First-principles data

A neutral $\mathrm{Va_{O}}$ center in AgMnO$_{2}$ [C2/m] (36-atom supercell) was studied in PBEsol+DMFT (remark: not the ground state), where its largest lasting moment of a d shell in the paramagnet equals 4.532 μB and its largest instantaneous moment of a d shell equals 4.587 μB.
Fe$_{2}$Pt [I4$_{1}$/amd] was studied in PBEsol+DMFT, where its largest lasting moment of a d shell in the paramagnet equals 2.218 μB and its largest instantaneous moment of a d shell equals 2.602 μB.
A $\mathrm{Fe_{Pd}}$ center in Pd$_{2}$CuAl [I4/mmm] (10% Fe substitution) was studied in PBEsol+DMFT, where its largest lasting moment of a d shell in the paramagnet equals 2.121 μB and its largest instantaneous moment of a d shell equals 2.466 μB.
MoMnGaC [P63mc] was studied in PBEsol+DMFT, where its largest lasting moment of a d shell in the paramagnet equals 1.717 μB and its largest instantaneous moment of a d shell equals 2.491 μB.
Within PBEsol+DMFT, Mg$_{3}$Sc$_{5}$MnSi$_{6}$ [C2/m] (distant dopant pair) is found to have a largest lasting moment of a d shell in the paramagnet of 3.418 μB and a largest instantaneous moment of a d shell of 3.588 μB.
Within PBEsol+DMFT, a $\mathrm{Mg_{Ga}}$ center (site 1 of 3) in FeGa [R$\bar{3}$m] (1 out of 13) is found to have a largest lasting moment of a d shell in the paramagnet of 1.753 μB and a largest instantaneous moment of a d shell of 2.297 μB.
Within PBEsol+DMFT, FeRh$_{2}$Co [I$\bar{4}$m2] is found to have a largest lasting moment of a d shell in the paramagnet of 2.097 μB and a largest instantaneous moment of a d shell of 2.554 μB.
Within PBEsol+DMFT, a $\mathrm{Ti_{Ta}}$ center (site 1 of 4) in Ta$_{2}$CN [P$\bar{6}$m2] (12.5% Ti substitution) is found to have a largest lasting moment of a d shell in the paramagnet of 0.294 μB and a largest instantaneous moment of a d shell of 1.472 μB.